Calculations on nitrogen substituting for oxygen in amorphous indium zinc oxide with In:Zn = 5:1 (mean over sites) with DD-PBE0 (remark: a learned potential made the glass; not checked against measurements, and a related check on crystals missed; the sites that gave a value needn't be typical) yield a ΔE for filling V_O with ½N2 (q = +2 → -1, EF = E_CBM, negative if favorable) of 1.35 eV and a ΔE for filling V_O with ½N2 (q = 0 → -1, EF = E_CBM, negative if favorable) of 0.99 eV.

With DD-RSH-CAM, we obtain for C at the F position in sellaite (MgF2) a zero-phonon line for electron capture in charge state +3 of 7.61 eV, a lattice relaxation energy for electron capture by the +3 charge state of 2.58 eV, an average phonon energy ⟨ħω⟩ for electron trapping at a defect of charge +3 of 96 meV, a classical energy barrier to non-radiative electron capture by the defect in charge state +3 of 2.44 eV, a photoluminescence peak energy for radiative recombination of a conduction-band electron with the defect in charge state +3 of 5.02 eV and a full width at half maximum of the emission band at 300 K for electron capture at charge +3 of 1.20 eV.